Computed values

With PBEsol, we obtain for Au2 Br4 Cs1 Rb5 [C2/m] an εs of 5.8.

Calculations on HfSi5C6 [R3] (+3% biaxial strain in the (0001) plane, other dimensions held) with r²SCAN yield an εs of 13.9.

With r²SCAN, we obtain for BeMg3Te4 [Cm] (-1.5% uniaxial strain along [010], other dimensions held) an εs of 7.8.

With r²SCAN, we obtain for Ag1 C1 N1 S1 [R3m] an εs of 6.3.

Calculations on Be3 S5 Se1 Zn3 [P3m1] (-2% equibiaxial strain in (0001)) with r²SCAN yield an εs of 7.9.

Calculations on Cs2NaInH6 [Fm-3m] (at 4.5 GPa) with r²SCAN yield an εs of 8.2.

Calculations on K3 Nb1 S4 [I-43m] (lattice fixed to that of Tl3NbS4) with r²SCAN yield an εs of 9.2.

Calculations on Zn2SiO4 [I-42d] with r²SCAN yield an εs of 8.9. Experiment gives Zn2SiO4 (willemite, R-3) a static permittivity of 6.6 (ceramic, microwave frequency).

With PBEsol, we obtain for Ca1 O6 Sc2 Zr1 [R3] (under +1.2% shear between [11-20] and [0001]) an εs of 18.7.

Calculations on Hg1 S5 Zn4 [I-4] (+0.8% equibiaxial strain in (001)) with PBEsol yield an εs of 10.8.

Calculations on Ag1 O4 P1 Zn1 [I-4] with PBEsol yield an εs of 7.2.

Calculations on Al1 Ga1 In2 Se6 [P1] (under an applied pressure of 8 GPa) with PBEsol (remark: doubtful) yield an εs of 13.6.

With r2SCAN+D4, we obtain for F1 Na3 Te1 [Pm-3m] (under an applied pressure of 6 GPa) an εs of 6.9.

Calculations on CsSiS3 [P-1] (+1.5% uniaxial strain along [100], other dimensions held) with PBEsol yield an εs of 8.8.

With r2SCAN+D4, we obtain for Cl2 Cu1 K1 [I-42d] (+1.5% equibiaxial strain in (001)) an εs of 9.1.

With PBEsol, we obtain for Ca5 Se4 Te1 [I4/m] (-1% equibiaxial strain in (001)) an εs of 12.3.

Calculations on As1 F6 K1 [R-3] with PBEsol yield an εs of 7.2.

With r²SCAN, we obtain for O1 P1 Sc1 Zn1 [R-3m] (remark: doubtful) an εs of 24.1.

Calculations on SrO2 [Cmcm] (+2% biaxial strain in the (001) plane, other dimensions held) with PBEsol yield an εs of 7.4.

With r2SCAN+D3(BJ)-ATM, we obtain for Ca3 O4 Sr1 [Pm-3m] (+1% equibiaxial strain in (001)) an εs of 19.1.

With PBEsol, we obtain for Li2MgCdAs2 [P-4m2] (remark: doubtful) an εs of 16.3.

With PBEsol, we obtain for Al1 In1 N4 Sc2 [C2/m] an εs of 42.2.

Calculations on Al1 H6 Na1 Sr1 [F-43m] (under +1.5% shear between [001] and [110]) with PBEsol yield an εs of 11.2.

Calculations on LiSr2CuO4 [P4/mmm] with r²SCAN (remark: doubtful) yield an εs of 14.0.